First-principles data

1. Sr3SnSe4 (R3m): r2SCAN+rVV10 enthalpy of formation -1.91 eV atom⁻¹
2. rhombohedral CsSbO3 (R-3, no. 148): r2SCAN static k value 6.8
3. trigonal HgSb2O6 (P-31m, no. 162): DD-r2SCANH with spin-orbit coupling theoretical band gap 3.07 eV
4. rhombohedral Pd3Ac (R-3m, no. 166): phonons alone in r2SCAN, at 300 K electron λ_mfp (300 K, r2SCAN) 6.9 nm
5. GaGeSe (R-3m): r2SCAN+rVV10 largest principal effective mass of holes 1.08 m₀, vertical energy spacing from the valence band edge to the next band below 0.13 eV, minimum interband spacing to the next-higher band over near-edge electron states 1.02 eV, minimum splitting between the top two valence bands near the VBM 0.03 eV, mean effective mass m* of the heavier charge carrier 0.26 m₀, contrast between electron and hole directions 7.0
6. Ti3CdB4 (R-3m): r2SCAN signed distance to the hull of all other phases (positive above) 23 meV per atom, DOS at the Fermi level 0.33 per eV per atom
7. hexagonal CuCaSi (P-6m2, no. 187): isotropic Eliashberg theory in r2SCAN isotropic Eliashberg T_c (r2SCAN) 0.1 K
8. orthorhombic Ba3KGe4 (Pmm2, no. 25): PBEsol resistivity of a square wire of width 8 nm at 300 K 62.6 micro-ohm cm